Simulation summary

Compound & Space group & Case & Theory & Remark & Result \\
\hline
AgInIrMg & P-42m & - & MACE-MPA-0 (machine-learned potential) & - & Hill shear modulus 29.43 GPa; modulus of elasticity (Hill average) 81.07 GPa; maximum phonon frequency at Γ (simulation cell) 246.6 cm-1; energy relative to the F-43m ordering 3.057 meV per atom; Voigt-Reuss-Hill Poisson ratio ν_VRH 0.377; polycrystalline longitudinal sound velocity 3.777 km/s \\
Ag2LiSe4Ta & P-42m & - & PET-OMat-S (machine-learned potential) & - & Hill shear modulus 14.25 GPa; modulus of elasticity (Hill average) 33.29 GPa; elastic tensor component C11 45.06 GPa; elastic tensor component C12 6.47 GPa; elastic tensor component C13 4.10 GPa; elastic tensor component C33 33.06 GPa \\
MnNi4PtRu2 & P4/mmm & same cell size and shape as MnCo2PtNi4 & SevenNet-0 (machine-learned potential) & - & Hill shear modulus 86.86 GPa; modulus of elasticity (Hill average) 239.0 GPa; elastic tensor component C11 459.6 GPa; elastic tensor component C12 397.9 GPa; elastic tensor component C13 260.6 GPa; elastic tensor component C33 313.9 GPa \\
C7H6BrN3O4S2 & P1 & - & r2SCAN+D3(BJ) & - & Hill shear modulus 9.30 GPa; modulus of elasticity (Hill average) 23.93 GPa; Voigt-Reuss-Hill Poisson ratio ν_VRH 0.287 \\
BaVO3 & P21/m & - & MACE-MPA-0 (machine-learned potential) & - & Hill shear modulus 24.24 GPa; modulus of elasticity (Hill average) 63.51 GPa; Voigt-Reuss-Hill Poisson ratio ν_VRH 0.310; polycrystalline longitudinal sound velocity 4.511 km/s; polycrystalline shear wave velocity 2.368 km/s; θD from elastic constants 300.0 K \\
MoTa7 & R-3m & - & PET-OMat-S (machine-learned potential) & - & Hill shear modulus 37.23 GPa; modulus of elasticity (Hill average) 104.9 GPa; elastic tensor component C11 237.7 GPa; elastic tensor component C12 171.1 GPa; elastic tensor component C13 164.7 GPa; elastic tensor component C33 245.8 GPa \\
Al5As4GaSb2 & P3m1 & - & MACE-MPA-0 (machine-learned potential) & - & Hill shear modulus 28.77 GPa; modulus of elasticity (Hill average) 75.50 GPa; elastic tensor component C11 104.2 GPa; elastic tensor component C12 49.22 GPa; elastic tensor component C13 41.88 GPa; elastic tensor component C33 129.7 GPa \\
CuGdO2 & R-3m & - & SevenNet-l3i5 (machine-learned potential) & - & Hill shear modulus 29.59 GPa; modulus of elasticity (Hill average) 81.53 GPa; elastic tensor component C11 153.0 GPa; elastic tensor component C12 62.19 GPa; elastic tensor component C13 87.57 GPa; elastic tensor component C33 268.8 GPa \\
Au4Ga3La & P4/mmm & - & PET-OMAD-S (machine-learned potential) & - & Hill shear modulus 18.72 GPa; modulus of elasticity (Hill average) 52.77 GPa; elastic tensor component C11 126.4 GPa; elastic tensor component C12 66.80 GPa; elastic tensor component C13 85.84 GPa; elastic tensor component C33 156.5 GPa \\
UAs & Fm-3m & - & r²SCAN & doubtful & Hill shear modulus 35.29 GPa; modulus of elasticity (Hill average) 90.34 GPa; elastic tensor component C11 189.5 GPa; elastic tensor component C12 7.94 GPa; elastic tensor component C44 16.41 GPa; Voigt-Reuss-Hill Poisson ratio ν_VRH 0.280 \\
CrMn6Nb5 & Immm & - & MACE-MPA-0 (machine-learned potential) & - & Hill shear modulus 70.46 GPa; modulus of elasticity (Hill average) 190.1 GPa; Voigt-Reuss-Hill Poisson ratio ν_VRH 0.349; polycrystalline longitudinal sound velocity 6.038 km/s; polycrystalline shear wave velocity 2.909 km/s; θD from elastic constants 403.4 K \\
Cd2AlO4 & I4/mmm & - & SevenNet-l3i5 (machine-learned potential) & - & Hill shear modulus 49.30 GPa; modulus of elasticity (Hill average) 133.6 GPa; elastic tensor component C11 197.1 GPa; elastic tensor component C12 108.8 GPa; elastic tensor component C13 138.6 GPa; elastic tensor component C33 246.8 GPa \\